DFT results

With HSE06 hybrid DFT, we obtain for a (110)-oriented slab of InMnI$_{3}$ (thickness t ≈ 8 Å (ordered-cell indices)) (remark: not the ground state) a calculated E$_{gap}$ of 2.9 eV.
With WC, we obtain for tetragonal AuLi$_{4}$ (space group I4/m) a calculated E$_{gap}$ of 0.0 eV.
Calculations on monoclinic LaBiO$_{2}$Se (space group P2$_{1}$/m) with PBEsol+D3 yield a calculated E$_{gap}$ of 2.2 eV.
With HSE06 hybrid DFT, we obtain for a hexagonal Ti$_{4}$SnC$_{2}$Se(11$\bar{2}$0) slab (space group P$\bar{6}$m2) (4.8 Å thick film) a calculated E$_{gap}$ of 0.0 eV.